First-principles data

At the HSE06-D3(BJ)//r²SCAN+rVV10 level, the reaction Si-H* + SiH2(NMe2)2 → Si-SiH2(NMe2)* + HNMe2 (ligand exchange on a hydrogen-ended surface) on dimerized silicon (100)-(2×1) with one Si–H bond per dimer atom (slab area 1.18 nm² per cell) (remark: its k-points omit Γ, so the gap may be too wide) shows a vacuum-referenced LUMO level of the slab after the step and desorption of any gaseous product of -3.12 eV.
According to HSE06-D3(BJ)//r²SCAN+rVV10, the etch step (*CH2)SiF(CH3)2 + HCl(g) → *CH3 + SiClF(CH3)2(g) (HCl breaking the last Si-C back bond) on α-cristobalite SiO2(101) at a single-silanol coverage of 4.9 groups/nm² (supercell cross-section 1.63 nm²) has an E_LUMO − E_vac of the slab (after the step, any gaseous product desorbed) of -1.27 eV.